Formula; Case; Functional; Magnetic moment within the O's atomic spheres (at 6.87 fs) [μB]; Magnetic moment within the O's atomic spheres (at 14.79 fs) [μB]; Magnetic moment within the O's atomic spheres (at 25.26 fs) [μB]; Magnetic moment within the O's atomic spheres (at 36.03 fs) [μB]; Magnetic moment within the O's atomic spheres (at 48.69 fs) [μB]; Magnetic moment within the O's atomic spheres (at 66.17 fs) [μB]
rearranged form of fluorinated β-Ga2O3(010), with terminal F and bridging F; recoil ejection of O from the surface, O recoil of 12.45 eV, one trajectory, polar 50° from the outward normal, azimuth random among open directions, O 1.75 Å below the topmost atom with 3 bonds to surface Ga atoms, 1.37 nm² cell, 0 K; r2SCAN molecular dynamics; 0.00; 0.47; 1.19; 1.35; 1.46; 1.55